We ran DD-RSH-CAM on In incorporated on the B sublattice (In_B) in monoclinic Al₇BN₈ in Cm (alloy with ordered site occupancies) and found that its distance from the In atom to its nearest neighbour, N (charge 0) is 2.12 Å, its displacement of the In atom from the lattice site (charge 0) is 0.09 Å, its distance from the In atom to its nearest neighbour, N (charge -2) is 2.20 Å and its displacement of the In atom from the lattice site (charge -2) is 0.21 Å.